DFT results

r2SCAN meta-GGA run on V2MoCr (space group Fm-3m), neutral antisite vanadium on the Mo sublattice, 32-atom host supercell, chemical potentials taken from the elemental phases finished: formation enthalpy = 0.2 eV
GGA-PBEsol run on ScMn6GaGe5 (space group P-6m2), neutral antisite Mn on the Ge sublattice (Mn_Ge) (site 3 of 4), 39-atom host supercell, chemical potentials taken from the elemental phases finished: formation enthalpy = 2.1 eV
HSE06 hybrid DFT run on Y3Au4Si4 (space group Immm), neutral Si-on-Au antisite (4-fold site), 33-atom cell, from the pure elements (remark: doubtful: it includes the strain energy of another functional's geometry) finished: formation enthalpy = 1.0 eV
rev-vdW-DF2 run on IrCu2Al3 (space group P4/mmm), neutral antisite Al on the Cu sublattice (Al_Cu), 24-atom host supercell, chemical potentials taken from the elemental phases (remark: doubtful: it includes the strain energy of another functional's geometry) finished: formation enthalpy = 1.2 eV